First-principles data

Compound  Space group  System  Method  Remark  Result
α-alumina  R3̄c, no. 167  C(O), charge -1, spin 1/2, about C2 symmetry, nucleus: Al with 6 O at 1.86 to 1.96 Å, 4.67 Å from the atom with the most spin, mean of 2 alike  HSE  the isotropic part lacks core polarization  principal ²⁷Al hyperfine coupling of smallest magnitude 8.02 MHz; intermediate-magnitude principal component of A(²⁷Al) 8.04 MHz; aluminum-27 A-tensor principal value with the largest magnitude 10.9 MHz
adsorption structure of SiCl₄ on bare, non-hydroxylated β-Si₃N₄(101̄0)  -  coverage 0.76 per nm², reacted: split into SiCl2 (on N) and 2 × Cl (on Si), 2 Si-Cl bonds opened  rev-vdW-DF2//r2SCAN+rVV10  not checked against measurements; other products may be lower  adsorption energy of the reacted state relative to the gas-phase molecule (negative if exothermic) -6.22 eV
the gas-phase protolysis Ir(EtCp)(chd) + HCl → Ir(chd)Cl + EtCpH  -  EtCpH: 1-ethylcyclopentadiene, chd: 1,3-cyclohexadiene  ωB97X-D3(BJ)  -  d(Ir-C) for the reacting bond of reactant 1 2.19 Å; first-reactant Mayer bond order for the Ir–C bond that undergoes reaction 2.12; first reactant's Hirshfeld charge on iridium 0.15 e; length of the hydrogen–chlorine bond that reacts in the second reactant 1.28 Å; H–Cl Mayer bond order in the second reactant (reacting bond) 0.99
nickel monoaluminide  Pm3̄m, no. 221  Sn(Al)  r2SCAN + defect scattering theory  not checked against measurements  specific residual resistivity (dilute limit) 0.697 μΩ cm per at.%